Computed values

We ran DFT-PBEsol on CrRh8 in I4/mmm (remark: without LO-TO splitting) and found that its highest zone-center phonon is 257 cm-1.

When N1 Nb1 O3 Zr1 in P21 is calculated with DFT-PBEsol (remark: without LO-TO splitting), the highest zone-center phonon is 769 cm-1.

We ran DFT-PBEsol on VNi in P4/mmm (remark: without LO-TO splitting) and found that its highest zone-center phonon is 283 cm-1.

We ran DFT-PBEsol on Y3ZnGa2 in P-3m1 (remark: without LO-TO splitting) and found that its highest zone-center phonon is 188 cm-1.

When BaMoF6 in R-3 is calculated with DFT-PBEsol (remark: without LO-TO splitting), the highest zone-center phonon is 621 cm-1.

We ran MEAM (force field) on Co3 Fe1 in I4/mmm (remark: without LO-TO splitting) and found that its highest zone-center phonon is 286 cm-1.

We ran rVV10 on Pt1 Se6 Sn2 in P-31m (remark: without LO-TO splitting) and found that its highest zone-center phonon is 214 cm-1.

We ran DFT-r2SCAN on In1 Pd1 Ti1 in P-62m (remark: doubtful; without LO-TO splitting) and found that its highest zone-center phonon is 227 cm-1.

We ran MACE-MPA-0 (machine-learned potential) on Ca2O2Cl3 in C2/m (remark: doubtful: it relaxed to a cell whose proportions differ from the given one's by over 8%; without LO-TO splitting) and found that its highest zone-center phonon is 1083 cm-1.

We ran DFT-PBEsol on MgLaAu4Zn2 in R-3m (remark: without LO-TO splitting) and found that its highest zone-center phonon is 291 cm-1.

We ran DFT-PBEsol on Nb1 W3 in Fm-3m (remark: without LO-TO splitting) and found that its highest zone-center phonon is 246 cm-1.

When Ag1 As1 Ca1 O4 in I-4 is calculated with MACE-MPA-0 (machine-learned potential) (remark: without LO-TO splitting), the highest zone-center phonon is 773 cm-1.

When Ir1 Ti4 Zr1 in C2/m is calculated with DFT-PBEsol (remark: without LO-TO splitting), the highest zone-center phonon is 254 cm-1.

When Cl1 I2 Sc1 in C2/m is calculated with PET-OMat-S+D3(BJ) (machine-learned potential) (remark: without LO-TO splitting), the highest zone-center phonon is 301 cm-1.

We ran PET-OMAD-S (machine-learned potential) on Ag1 Al1 Ru1 Ti1 in I-4m2 (remark: without LO-TO splitting) and found that its highest zone-center phonon is 320 cm-1.

When La1 Mn1 P2 Ru1 in I-4m2 is calculated with MACE-MPA-0 (machine-learned potential) (remark: doubtful: it relaxed to a cell whose proportions differ from the given one's by over 8%; without LO-TO splitting), the highest zone-center phonon is 308 cm-1.

When Mg3ZrPt2 in Pmc21 is calculated with PET-OMat-S (machine-learned potential) (remark: without LO-TO splitting), the highest zone-center phonon is 301 cm-1.

When Ag3Al5 in P4/mmm is calculated with PET-OMat-S (machine-learned potential) (remark: without LO-TO splitting), the highest zone-center phonon is 301 cm-1.

When Ag1 Cu1 Mg1 in P4/nmm is calculated with PET-MAD-S 1.6 (machine-learned potential) (remark: without LO-TO splitting), the highest zone-center phonon is 259 cm-1.

When Au1 Cu1 Si1 in F-43m is calculated with vdW-DF3-opt1 (remark: without LO-TO splitting), the highest zone-center phonon is 284 cm-1.

When Br6 Cd1 V2 in C2/m is calculated with rVV10 (remark: not the ground state; without LO-TO splitting), the highest zone-center phonon is 230 cm-1.

We ran DFT-PBEsol on Br4 Cs1 S1 Ta1 in C2 (remark: without LO-TO splitting) and found that its highest zone-center phonon is 461 cm-1.

When Cu2 O4 Si1 Zn1 in C2/m is calculated with SevenNet-0+D3(BJ) (machine-learned potential) (remark: without LO-TO splitting), the highest zone-center phonon is 774 cm-1.

We ran DFT-PBEsol on Cu2 Hf3 Pt1 Zn3 in P-62m (remark: without LO-TO splitting) and found that its highest zone-center phonon is 226 cm-1.